DFT results

## amorphous Ga2O3, O atom (bonded to 3 Ga; 3.36 Å from the defect) at interstitial H (charge -1; as a hydroxyl; nearest metals Ga at 2.3 Å, Ga at 2.5 Å, Ga at 2.6 Å, Ga at 2.9 Å and Ga at 3.2 Å)
LAK on r2SCAN geometries results
remark: such values missed their lab check; a learned potential made the glass; metals trap two of the electrons, and in HSE06 such forms are almost never as stable as charge +1; includes a lasting rearrangement of the glass
quadrupole coupling C_Q of ¹⁷O: 5.49 MHz

## amorphous phase of In-Ga-Zn-O with 1:3:2 cation stoichiometry, O atom (bonded to 1 In and 2 Ga; 3.51 Å from the defect) at interstitial H (charge +1; as a hydroxyl; nearest metals Ga at 2.5 Å, In at 2.6 Å, Zn at 2.7 Å, Ga at 2.9 Å and Ga at 3.3 Å)
LAK on r2SCAN geometries results
remark: such values missed their lab check; a learned potential made the glass
quadrupole coupling C_Q of ¹⁷O: 5.10 MHz